crystal & space group & method & result \\
\hline
orthorhombic MoMg3N4 & Pmn21 & the RPA on two polymorphs & random-phase approximation (RPA) correction to the energy with respect to the initial structure 0.0 meV per atom; energy with respect to the starting phase in the random-phase approximation 0.0 meV per atom \\
calcite CaCO3 & R-3c & the RPA on two polymorphs & random-phase approximation (RPA) correction to the energy with respect to the initial structure 0.0 meV per atom; energy with respect to the starting phase in the random-phase approximation 0.0 meV per atom; reduction in the energy above the starting structure due to the RPA correction 0.0 meV per atom \\
CaSeO4 & Cmce & the RPA on two polymorphs & random-phase approximation (RPA) correction to the energy with respect to the initial structure 0.0 meV per atom; energy with respect to the starting phase in the random-phase approximation 0.0 meV per atom; reduction in the energy above the starting structure due to the RPA correction 0.0 meV per atom \\
barite (barium sulfate) & - & the RPA on two polymorphs & random-phase approximation (RPA) correction to the energy with respect to the initial structure 0.0 meV per atom; energy with respect to the starting phase in the random-phase approximation 0.0 meV per atom \\
Gd2S3-type yttrium oxide & - & the RPA on two polymorphs & random-phase approximation (RPA) correction to the energy with respect to the initial structure 0.0 meV per atom; energy with respect to the starting phase in the random-phase approximation 0.0 meV per atom \\
aragonite-type strontium carbonate & - & the RPA on two polymorphs & random-phase approximation (RPA) correction to the energy with respect to the initial structure 0.0 meV per atom; energy with respect to the starting phase in the random-phase approximation 0.0 meV per atom \\
Zn2Ti3O8 & P63mc & the RPA on two polymorphs & random-phase approximation (RPA) correction to the energy with respect to the initial structure 0.0 meV per atom; energy with respect to the starting phase in the random-phase approximation 0.0 meV per atom \\